Computed values

Formula; System; Method; Remark; Result
β-Si3N4(0001) (NH2: 6.0 nm⁻², NH: 6.0 nm⁻²); "etch step (*N)2(*NH)Ti(NH2) + HCl(g) → (*N)2(*NH)TiCl + NH3(g) (HCl replacing NH2; Ti in place of the reacting Si atom), 1.50 nm² surface cell"; HSE06-D3(BJ)//r2SCAN+rVV10; "r2SCAN+rVV10 missed its lab check on barriers; a higher saddle may lie on the way; the saddle covers only a later part of the step; the saddle covers only part of the step"; reverse barrier (from the adsorbed products) 0.18 eV
clean Ge(001)-2×1, with its top layer of Si; reaction BH3(g) → BH2* + H* (dissociative adsorption) at the two atoms of one dimer (bare Si and bare Si), 2.56 nm² cell; r2SCAN+rVV10; "this method missed its lab check on barriers; a higher saddle may lie on the way; the saddle covers only a later part of the step; the saddle covers only part of the step"; reverse barrier 0.03 eV
SiO2(0001) (α-quartz, bare, siloxane termination); reaction ZrCp(NMe2)3 → Zr(C5H5)(NMe2)2* + NMe2* (dissociative adsorption), 1.44 nm² supercell; rev-vdW-DF2//r2SCAN+rVV10; "r2SCAN+rVV10 missed its lab check on barriers; another bond may react more easily; may be largely strain; the saddle may be that of another motion"; reverse barrier (from an intermediate) 0.06 eV
a Si dangling bond (backed by three O) near the interface of SiO2 on Si(110); 4.3 Å into the amorphous SiO2 from interface 2, total charge 0, reaction: Si• + NH3 → Si-NH2 + H; RPBE; "one path at one site in one model; the bonds that change differ from those named; not checked against measurements"; reverse barrier 0.15 eV
AlN(10-10), with one NH2 on each top Al and one H on each top N; reaction N-H* + AlH3(NMe3) → N-AlH2(NMe3)* + H2 (first ligand exchange), 0.93 nm² cell; r2SCAN+rVV10; "this method missed its lab check on barriers; a higher saddle may lie on the way; a lower path may exist; other bonds change too"; reverse barrier (from the adsorbed products) 1.89 eV
unsaturated bond on three-coordinate Si (nearest neighbors Ge, O and Si) near the boundary between SiO2 and the (001) face of Si0.5Ge0.5 strained to the lattice parameter of Si; 0.7 Å into the Si0.5Ge0.5 from interface 2, total charge -1, reaction: Si-H + H in a bond of the channel → bare Si + H2; HISS; "one path at one site in one model; the bonds that change differ from those named; the products have a lower arrangement; the same calculation in HSE06 missed its lab check"; "reverse barrier 0.25 eV; reaction energy (final less initial state) 1.13 eV"
H-Ge(100) surface (2×1, 1 H on each dimer atom); "etch step (*Ge)GeH3 + *Ge-H → *Ge + *Ge + GeH4(g) (GeH4 leaving, with a neighbour's H; once the site has reacted with 2 H2), 1.28 nm² surface cell"; HSE06-D3(BJ)//r2SCAN+rVV10 with a ωB97M-V cluster correction; "r2SCAN+rVV10 missed its lab check on barriers; may include the relief of strain in an etched pit"; reverse barrier (from the adsorbed products) 0.17 eV
F-Si(100) surface (2×1, 1 F on each dimer atom); "etch step (*Si)2SiF2 + Cl2(g) → (*Si)SiClF2 + *SiCl (Cl2 breaking the Si-Si back bond; once the site has reacted with 1 F2), 1.18 nm² surface cell"; RPBE//r2SCAN+rVV10; "r2SCAN+rVV10 missed its lab check on barriers; a lower path may exist; for an etchant aimed at that atom, though a free one may go elsewhere; the molecule's second half may instead land elsewhere or escape"; reverse barrier 2.18 eV
hydroxylated wurtzite ZnO(10-10), with 3.0 terminal OH, 3.0 bridging OH and 3.0 H2O per nm²; reaction O-H* + SiH2(NEt2)2 → O-SiH2(NEt2)* + HNEt2 (first ligand exchange), 1.34 nm² cell; rev-vdW-DF2//r2SCAN+rVV10; "r2SCAN+rVV10 missed its lab check on barriers; a higher saddle may lie on the way; a lower path may exist; crowded by its periodic images; the by-product is still bonded"; reverse barrier (largest rise from a minimum to a saddle) 0.12 eV
SiO2/Si0.75Ge0.25(001) strained to Si; Si dangling bond (backed by two Si and one Ge, a model of the Pb1 centre) near the interface, 1.0 Å into the Si0.75Ge0.25 from interface 1, total charge 0, reaction: Si• + H2S → Si-SH + H; r2SCAN+rVV10; "one path at one site in one model; an end point may not be fully relaxed; the end is hardly a minimum; not checked against measurements"; "reverse barrier 0.01 eV; reaction energy (final less initial state) 1.70 eV"